Simulation summary

Q: What does GAM give for MgHgS2 in I-42d?
A: The directionally averaged hole effective mass (harmonic mean) is 0.619 mₑ.

Q: What does PBEsol+U give for LiZnSbO<sub>4</sub> in I-4, no. 82 (remark: doubtful)?
A: The directionally averaged hole effective mass (harmonic mean) is 4.621 mₑ.

Q: What does PBEsol give for the strontium calcium gold antimonide SrCaAuSb in F-43m, no. 216?
A: The directionally averaged hole effective mass (harmonic mean) is 0.095 mₑ, the G<sub>Hill</sub> is 24.61 GPa, the Young's modulus (Voigt–Reuss–Hill average) is 62.78 GPa, the stiffness matrix element C11 is 92.88 GPa and the stiffness matrix element C12 is 23.54 GPa.

Q: What does r2SCAN give for Ga<sub>3</sub>Al<sub>2</sub>PAs<sub>4</sub> in R3m, no. 160?
A: The directionally averaged hole effective mass (harmonic mean) is 0.197 mₑ.

Q: What does HSE06 give for CsRbCa2Sb2 in P4mm (remark: doubtful)?
A: The directionally averaged hole effective mass (harmonic mean) is 2.236 mₑ.

Q: What does r²SCAN-L give for Be<sub>2</sub>CdSe<sub>2</sub>Te in Cmc2<sub>1</sub>, no. 36?
A: The directionally averaged hole effective mass (harmonic mean) is 0.357 mₑ.

Task: estimate the MS1 result for ZrSi<sub>5</sub>C<sub>6</sub> in R3, no. 146.
Answer: directionally averaged hole effective mass (harmonic mean) 1.068 mₑ

Q: What does PBEsol give for Na<sub>2</sub>HgSnSe<sub>3</sub>S in P1, no. 1?
A: The directionally averaged hole effective mass (harmonic mean) is 0.479 mₑ, the G<sub>Hill</sub> is 6.24 GPa, the Young's modulus (Voigt–Reuss–Hill average) is 17.28 GPa, the highest zone-center phonon frequency of the computed cell is 324.9 cm-1, the mixing enthalpy with respect to I-4 Na<sub>2</sub>HgSnSe<sub>4</sub> and I-4 Na<sub>2</sub>HgSnS<sub>4</sub> is 0.368 meV atom⁻¹ and the ν (Hill average) is 0.384.

Q: What does HSE06+D3(BJ) give for Sn<sub>2</sub>TeS<sub>6</sub> in P-31m, no. 162?
A: The directionally averaged hole effective mass (harmonic mean) is 0.719 mₑ, the G<sub>Hill</sub> is 23.28 GPa, the Young's modulus (Voigt–Reuss–Hill average) is 58.43 GPa, the stiffness matrix element C11 is 123.0 GPa, the stiffness matrix element C12 is 39.66 GPa and the stiffness matrix element C13 is 15.59 GPa.

Task: estimate the r2SCAN result for the calcium zinc oxide CaZnO<sub>2</sub> in I4<sub>1</sub>/amd, no. 141 (remark: doubtful).
Answer: directionally averaged hole effective mass (harmonic mean) 1.169 mₑ

Task: estimate the LDA result for the sodium lithium oxide Na<sub>5</sub>LiO<sub>6</sub> in Cm, no. 8 (remark: doubtful).
Answer: directionally averaged hole effective mass (harmonic mean) 4.096 mₑ

Q: What does PBEsol give for H<sub>8</sub>PNF<sub>2</sub> in F-43m, no. 216?
A: The directionally averaged hole effective mass (harmonic mean) is 2.304 mₑ and the highest zone-center phonon frequency of the computed cell is 3052 cm-1.

Q: What does r²SCAN+rVV10 give for the lead cadmium telluride Pb<sub>6</sub>CdTe<sub>7</sub> in I4/mmm, no. 139?
A: The directionally averaged hole effective mass (harmonic mean) is 0.203 mₑ.

Q: What does r²SCAN+rVV10 give for the cobalt strontium iodide CoSr<sub>2</sub>I<sub>6</sub> in C2/m, no. 12 (remark: doubtful)?
A: The directionally averaged hole effective mass (harmonic mean) is 1.474 mₑ.

Task: estimate the TASK result for Ga3AlP2Bi2 in Amm2 (remark: doubtful: the gap is so narrow that the bands may be inverted).
Answer: directionally averaged hole effective mass (harmonic mean) 0.059 mₑ

Task: estimate the rev-vdW-DF2 result for MgZnCdSeTe<sub>2</sub> in C2, no. 5.
Answer: directionally averaged hole effective mass (harmonic mean) 0.238 mₑ

Q: What does MGGAC give for KRbCa<sub>2</sub>AsSb in P4mm, no. 99 (remark: doubtful)?
A: The directionally averaged hole effective mass (harmonic mean) is 3.771 mₑ.

Q: What does LDA give for Ge2SO3 in P21?
A: The directionally averaged hole effective mass (harmonic mean) is 2.529 mₑ and the mixing enthalpy with respect to P41212 GeO<sub>2</sub> and P41212 GeS<sub>2</sub> is 40.55 meV atom⁻¹.

Task: estimate the WC result for the lithium cadmium chloride LiCdCl<sub>3</sub> in Pm-3m, no. 221.
Answer: directionally averaged hole effective mass (harmonic mean) 0.539 mₑ

Q: What does r²SCAN+rVV10 give for the strontium yttrium silver selenide SrYAgSe<sub>3</sub> in Cmcm, no. 63?
A: The directionally averaged hole effective mass (harmonic mean) is 0.466 mₑ.

Task: estimate the PBEsol result for the magnesium zinc cadmium chloride Mg<sub>3</sub>Zn<sub>2</sub>CdCl<sub>6</sub> in C2/m, no. 12 (remark: doubtful: it relaxed to a cell whose proportions differ from the given one's by over 8%).
Answer: directionally averaged hole effective mass (harmonic mean) 0.390 mₑ, highest zone-center phonon frequency of the computed cell 371.6 cm-1 and mixing enthalpy with respect to R-3m MgCdCl<sub>2</sub> and R-3m MgZnCl<sub>2</sub> -9.666 meV atom⁻¹

Task: estimate the GLLB-SC result for the strontium lead selenide SrPbSe<sub>2</sub> in R-3m, no. 166.
Answer: directionally averaged hole effective mass (harmonic mean) 0.433 mₑ

Task: estimate the r²SCAN+D3(BJ) result for MgIn2SeS3 in P1.
Answer: directionally averaged hole effective mass (harmonic mean) 0.574 mₑ

Task: estimate the PBEsol result for CaAg<sub>2</sub>SiTe<sub>4</sub> in I-42m, no. 121.
Answer: directionally averaged hole effective mass (harmonic mean) 0.398 mₑ